Simulation summary

* W2B (space group Pbcn): DFT-HSE06 (remark: doubtful: it includes the strain energy of another functional's geometry) ΔH_f -0.10 eV/atom [observed: W2B (I4/mcm): formation enthalpy = -0.301 eV/atom (single crystal)]
* Ca2Pd2Ga (space group Fdd2): DFT-HSE06 (remark: doubtful: it includes the strain energy of another functional's geometry) ΔH_f -0.85 eV/atom
* CaFeRuNi3 (space group P6/mmm), (2+2) SL: DFT-r2SCAN calculated density 7.053 g/cm^3, ⟨d_NN⟩ 2.522 Å, unit-cell edge length a 5.070 Å, c 15.78 Å, average distance from Fe to its 6 nearest neighbors 2.404 Å, average distance from Ru to its 6 nearest neighbors 2.509 Å
* Ni3Pd3Cd2 (space group P-6m2), (1+1) SL: DFT-PBEsol ΔH_f -0.02 eV/atom
* ScFeSiSe (space group C2/m), (2+2) SL: DFT-PBEsol ΔH_f -0.72 eV/atom
* HfTiIr (space group Imma): DFT-PBEsol DOS near E_F (about ±0.4 eV) 0.747 states/eV per atom
* CrCoAl (space group I4mm): DFT-PBEsol unit-cell edge length a 2.639 Å, c 9.894 Å, calculated density 6.647 g/cm^3, ⟨d_NN⟩ 2.421 Å, average distance from Al to its 12 nearest neighbors 2.573 Å
* Hf2CTe (space group R3m): HSE03 DOS near E_F (about ±0.4 eV) 0.154 states/eV per atom